DFT results

a-InGaZnO4 model prepared by cooling at 3 K/ps, In atom (neighbours O at 2.19, 2.20, 2.22, 2.24 and 2.32 Å; nearest metal Zn at 3.05 Å; 1.97 Å from the defect) with the most spin in its sphere at an O vacancy (charge +1; the missing O was bonded to 2 In and 1 Ga; nearest metals In at 2.0 Å, Ga at 2.0 Å, In at 2.1 Å, Ga at 3.3 Å and Zn at 3.5 Å) by HSE06 on r²SCAN geometries (remark: not checked against measurements; a learned potential made the glass; it may ionize in a larger cell; this method's Ga and In couplings were 30 to 70% too small in two measured radicals; the isotropic part lacks core polarization; this form is never the stable one in HSE06) => isotropic hyperfine interaction with the indium-115 nucleus 3670 MHz, ¹¹⁵In hyperfine coupling tensor principal component (smallest in magnitude) 3600 MHz, A_mid(¹¹⁵In) (hyperfine principal value of intermediate magnitude) 3604 MHz, largest-magnitude eigenvalue of the In-115 hyperfine matrix 3807 MHz